Computed values

Crystal & Space group & System & Functional & Result \\
\hline
AgCrTe2 (silver chromium telluride) & R-3m, #166 & (11-20)-oriented surface, 3.9 Å thin film & DFT (LDA) & near-EF spin polarization 100 %; largest local spin magnetic moment μ_spin 3.579 μ_B \\
Sr2PdNi3As4 (strontium palladium nickel arsenide) & P-4m2, #115 & - & DFT (r2SCAN) & lattice parameter a 4.286 Å; c 9.696 Å \\